First-principles data

At the GGA-PBEsol level, a (001)-oriented surface of tolovkite (IrSbS) (space group #198) (d_slab = 12.1 Å) shows an electron affinity χ of 4.57 eV. According to HSE, a (100)-oriented surface of KMoPO5Cl (space group #129) (d_slab = 6.4 Å) has an electron affinity χ of 3.17 eV. At the N12-SX level, an atomically thin sheet of Hf4PtS10 (space group #12) (layer count 2) shows an electron affinity χ of 4.62 eV. According to SCAN+rVV10, a (001) surface slab of RbTiSe2 (slab thickness of about 8 Å, indexed in the ordered cell, Se atoms nearest the surface replaced with S) has an electron affinity χ of 3.65 eV.